HISS predicts that IrCo6Ni5 (Cmmm) has a magnetization M of 1.38 μB/atom.

SCAN+rVV10 gives Ni8Mg (I4/mmm) a magnetization M of 0.54 μB/atom.

r2SCAN meta-GGA predicts that Co3Ti2Si (#164) has a magnetization M of 0.50 μB/atom.

DFT (PBEsol) predicts that GdOH (R-3m) (-1.5% biaxial strain in the (0001) plane) has a magnetization M of 2.33 μB/atom.

WC predicts that LiCrS2 (#164) (constrained to the LiCrSe2 lattice) has a magnetization M of 0.75 μB/atom.

TM predicts that Fe6CoPt2Ni (#99) (pressurized to 5 GPa) has a magnetization M of 1.99 μB/atom.

HSE06 hybrid DFT predicts that CuFe2Se4 (#12) has a magnetization M of 0.72 μB/atom.

DFT (PBEsol) gives BaIrGeO6 (#149) a magnetization M of 0.21 μB/atom.